Simulation summary

With HSE03, we obtain for BiLaNdO2 (space group P4/mmm) a calculated band gap of 0.0 eV. With TPSS, we obtain for As2Tl (space group P6/mmm) a volume per atom of 23 Å^3/atom. With r2SCAN meta-GGA, we obtain for Al3CoMo2 (space group R-3m) a heat of formation of -0.3 eV atom⁻¹. Calculations on GeO3Si (space group P2/c) with r2SCAN meta-GGA yield a polycrystalline transverse sound velocity of 3.119 km/s and an elastic Debye temperature θD of 424.0 K. With DD-PBE0, we obtain for Al2F8Hf (space group C2/m) (+2% biaxial strain in the (010) plane, other dimensions held) a calculated smallest valence-to-conduction band gap at the same k-point of 5.878 eV. With PBE0@PBE, we obtain for CaHf2O6Sr (space group P4/mmm) a calculated smallest valence-to-conduction band gap at the same k-point of 6.611 eV. Calculations on SSeZn2 (space group Cm) with AM05 (remark: doubtful: it includes the strain energy of another functional's geometry) yield an energy measured from that of the Cm ordering with an unlike-pair fraction of 44% of 1.096 meV per atom. With DFT-LDA, we obtain for Fe3Ge2 (space group R-3m) (spins parallel) a density of states within about 0.2 eV of the Fermi energy of 0.779 states/eV per atom, a spin polarization near the Fermi level of -53.91 % and a largest local magnetic moment (spin contribution) of 1.559 μB. With CHGNet 0.3.0 (machine-learned potential), we obtain for Ba4S10Zr3 (space group I4/mmm) (-1.5% uniaxial strain along [110]) a volume per atom of 27 Å^3/atom. Calculations on Ga3Mo2O12W (space group C2/m) with r2SCAN meta-GGA yield a density of states within about 0.4 eV of the Fermi energy of 0.153 states/eV per atom. Calculations on MnNi3Sc2 (space group Cmmm) (+1.6% uniaxial strain along [001]) with MACE-MPA-0 (machine-learned potential) yield a volume per atom of 14 Å^3/atom. With DFT (PBEsol), we obtain for HfO6Ta3 (space group R-3) a calculated band gap of 1.1 eV.